Computed values

r²SCAN ΔSCF predicts that a Ga atom (neighbours O at 1.83, 1.84 and 1.87 Å; H at 1.65 Å; nearest metal Zn at 3.10 Å; 1.65 Å from the defect) at an O vacancy holding one H (charge +1; as H on metal; the missing O was bonded to 1 Ga and 2 Zn; nearest metals Ga at 1.9 Å, Zn at 2.1 Å, Zn at 2.2 Å, Zn at 3.0 Å and Ga at 3.0 Å) in low-density non-crystalline InGaZnO4 (mass density 5.24 g/cm³) (remark: not checked against measurements; a learned potential made the glass; includes a lasting rearrangement of the glass; without the cell's charged background, about 0.2 eV higher per unit of positive charge) has a Ga 2p core-level shift (CLS) from the mean Ga binding energy in the pristine film of 0.38 eV.